{"compound": "BaCa3Ge2", "space_group": "Pmc21", "method": "DFT-r2SCAN", "hydrostatic pressure coefficient of the energy gap [meV/GPa]": -28.5, "computed band-gap deformation potential dE_g/d ln V [eV]": 0.97, "computed rate of change of the minimum vertical gap with the natural logarithm of volume [eV]": 0.97, "B [GPa]": 34.2}
{"compound": "CuPdSrZn", "space_group": "R3m", "method": "DFT-r2SCAN", "closest Cu–Zn contact distance [Å]": 2.53, "closest Pd–Zn contact distance [Å]": 2.53, "closest Sr–Cu contact distance [Å]": 3.01}
{"compound": "NbO₅Te", "space_group": "P1", "method": "DFT-r2SCAN", "K/G": 1.62, "compressional wave velocity [km/s]": 5.96, "transverse elastic wave velocity v_t [km/s]": 3.47, "mean sound speed [km/s]": 3.85, "Θ_D [K]": 493, "minimal lattice thermal conductivity (k_min) [W/(m·K)]": 1.3}
{"compound": "CuO₇SrV₂", "space_group": "Pnma", "method": "DFT-HSE06", "computed band gap [eV]": 3.6}
{"compound": "Ba2Cu2GaF12", "space_group": "P-1", "method": "DFT-r2SCAN", "separation of the two highest valence bands in the VBM spin channel [eV]": 1.16}
{"compound": "Ga₂InNi₉", "space_group": "P4/mmm", "method": "DFT-r2SCAN", "bulk modulus K [GPa]": 192}
{"compound": "La4PtPSe2", "space_group": "P2/m", "method": "r2SCAN+rVV10", "3p orbital population per P atom (occupied states)": 3.8, "occupied P 3p band center relative to the Fermi level [eV]": -2.41, "4p orbital population per Se atom (occupied states)": 4.5, "occupied Se 4p band center relative to the Fermi level [eV]": -3.95}
{"compound": "Pb₄Zr₃TiO₁₂ (PZT 75/25)", "space_group": "P1", "method": "DFT-r2SCAN", "zz component of the Ti electric-field-gradient tensor in its principal axis system [×10²¹ V/m²]": 2.03, "asymmetry parameter η of the Ti EFG tensor": 0.29, "modulus of the titanium nuclear quadrupole coupling e²Qq/h [MHz]": 12.1, "Ti NQR frequency ν_NQR (highest line) [MHz]": 2.58}
{"compound": "MoO₇P₂", "space_group": "Pa3̄", "method": "DFT-HSE06", "size of the largest magnetic moment inside any molybdenum atomic sphere [Bohr magnetons]": 1.12}
{"compound": "AlNNa₃O₉P₃", "space_group": "P2₁3", "method": "DFT-r2SCAN", "mean Na Bader volume [Å^3]": 9.0, "mean Al Bader volume [Å^3]": 3.2, "mean P Bader volume [Å^3]": 2.9, "mean O Bader volume [Å^3]": 16.3, "mean N Bader volume [Å^3]": 14.0}
{"compound": "Al₆Ca₄O₁₆W", "space_group": "I4̄", "method": "DFT-HSE06", "computed smallest direct gap [eV]": 5.70, "computed fundamental gap including spin–orbit effects [eV]": 5.70, "computed lowest direct bandgap including spin-orbit interaction [eV]": 5.70}
{"compound": "LaMnOSe₂", "space_group": "C2/m", "method": "DFT-r2SCAN", "zz component of the La electric-field-gradient tensor in its principal axis system [×10²¹ V/m²]": 9.61, "asymmetry parameter η of the La EFG tensor": 0.17, "modulus of the lanthanum nuclear quadrupole coupling e²Qq/h [MHz]": 47.9, "La NQR frequency ν_NQR (highest line) [MHz]": 10.2, "zz component of the O electric-field-gradient tensor in its principal axis system [×10²¹ V/m²]": 4.13, "asymmetry parameter η of the O EFG tensor": 0.12}